| compound | symmetry | theory | result |
|---|---|---|---|
| AgFeO(SeO3) | Pbca | r²SCAN+U+rVV10 | calculated direct band gap 2.15 eV |
| Cs2KLi2I5 | Pnma | HSE06 hybrid DFT | calculated direct band gap 4.66 eV; calculated band gap including spin-orbit coupling 4.43 eV |